Computed values

DFT (r2SCAN) gives Y2Co2Te (P63/mmc) a reflectance (450 nm) of 42 %, a reflectance (550 nm) of 45 %, a reflectance (633 nm) of 43 % and a reflectance (650 nm) of 42 %.

DFT (r2SCAN) predicts that cubic Ag₄F₁₂K₃ (Im-3, #204) has a reflectance (450 nm) of 66 %, a reflectance (550 nm) of 81 %, a reflectance (633 nm) of 82 % and a reflectance (650 nm) of 82 %.

DFT (r2SCAN) gives orthorhombic BaCd₄Sr₂ (Immm, #71) a reflectance (450 nm) of 52 %, a reflectance (550 nm) of 64 %, a reflectance (633 nm) of 68 % and a reflectance (650 nm) of 69 %.

DFT (r2SCAN) predicts that Pd15PtBi4 (P4/mmm) has a reflectance (450 nm) of 64 %, a reflectance (550 nm) of 66 %, a reflectance (633 nm) of 66 % and a reflectance (650 nm) of 65 %.